DFT results

## homogeneous gas-phase protolytic reaction between Zr(NH2)3Cl and NH3 producing Zr(NH2)4 and HCl
ωB97M-V//ωB97X-D3(BJ) results
remark: this method missed its lab check on transition metals' reaction enthalpies
ΔrH(298 K): 111.1 kJ mol⁻¹
ΔG of reaction at 100 °C and 1 bar: 109.3 kJ mol⁻¹
ΔG of reaction at 200 °C and 1 bar: 108.5 kJ mol⁻¹
ΔG of reaction at 300 °C and 1 bar: 107.5 kJ mol⁻¹
ΔG of reaction at 400 °C and 1 bar: 106.4 kJ mol⁻¹

## amorphous SiO2 with 4.1 OH per nm², etch step (*O)3SiF + Cl2(g) → (*O)2SiClF + *OCl (Cl2 breaking the Si-O back bond), at the Si that starts bonded to F at 1.59, O at 1.60, O at 1.63 and O at 1.63 Å, whose 1.63 Å bond breaks, 1.45 nm² cell
rev-vdW-DF2//r²SCAN+rVV10 results
remark: not checked against measurements; one patch of a glass that a learned potential made; one site of one small amorphous model; the reference surface relaxed to a lower form; the surface is metastable, as it has a lower form
adsorption energy E_ads before reaction (negative = exothermic): -0.43 eV
E(product) − E(separated reactants): 0.44 eV
product energy relative to the separated reactants at the best site found: 0.03 eV

## monoclinic ZrO2(-111) hydroxylated to 4.5 bridged OH groups/nm², surface Zr atom (bonded to 6 O, and to O of the adsorbate; 1.2 Å below the adsorbate-free surface's top heavy atom) beside intact adsorbed AlMe2(OiPr), at a coverage of 0.75/nm²
HSE06 ΔSCF on r²SCAN+rVV10 geometries results
remark: its lab check passed, but had no case like this; its calibration, in a metal, may not carry over; a bond of the surface opens; less sure for a transition metal in a compound
binding energy Eb of the zirconium 3d5/2 level with respect to the vacuum level of the surface without adsorbates (calibrated to one measured line): 186.35 eV

## Ga2O3 in the amorphous state, O atom (bonded to 3 Ga; to 4 Ga without the defect; 3.03 Å from the defect) at interstitial H (charge +1; as a hydroxyl; nearest metals Ga at 2.3 Å, Ga at 2.3 Å, Ga at 2.5 Å, Ga at 2.5 Å and Ga at 3.1 Å)
r²SCAN results
remark: not checked against measurements; a learned potential made the glass; without the cell's charged background, about 0.2 eV higher per unit of positive charge; with the core hole its sign may differ
initial-state O 1s core-level binding energy shift relative to the O average in the defect-free film: 0.01 eV
O 1s binding energy shift without final-state effects, relative to the same atom in the absence of the defect: 0.17 eV

## Nb4N3 (space group I4/mmm, no. 139), vacancy-assisted Sn migration, on the Nb sublattice, in a pair with one Nb vacancy
r²SCAN results
QTAIM charge of Sn in the ground-state configuration: 0.24 e
Sn magnetic moment in the lowest-energy configuration: 0 μB
relaxation volume Ω_rel of the lowest-energy state: 0.6 Å^3
shortest Sn-N distance in the lowest-energy state: 2.22 angstrom

## monoclinic HfO2 (space group P21/c), S on O's site next to W on Hf's site, charge 0, spin 1, on the O site with 3 Hf at a mean 2.08 Å, about C1 symmetry, nucleus: O with 1 W at 2.10 Å and 3 Hf at 2.13 to 2.25 Å, 2.1 Å from the atom with the most spin
HSE06 results
¹⁷O hyperfine coupling (Axx + Ayy + Azz)/3: -1.72 MHz
uniaxial hyperfine constant b of the oxygen-17 nucleus (A∥ = a + 2b): -2.69 MHz
CQ(¹⁷O): -1.46 MHz
ηQ: 0.33
∫(ρ↑ − ρ↓) dV over the atom's Voronoi cell: 0.070 electrons
net p-electron spin within the atom's projector augmented-wave sphere: 0.025 electrons

## decomposition of surface-bound CH3CH2OH to surface-bound CH3CH2O and H on Rh(111) with 3.0 coadsorbed PF3 per nm², surface cell area 1.01 nm²
harmonic transition-state theory on RPBE//rev-vdW-DF2 results
log10 of the reverse rate constant in s⁻¹ at 300 °C, per site at unit coverages: 6.1

## an O vacancy with added NH near the interface of SiO2 on Si(001) (model 2), 5.2 Å into the amorphous SiO2 from interface 1
HISS results
remark: one site in one model; shallow levels aren't counted
charge state stable for all Fermi levels in the Si band gap: 0.00 e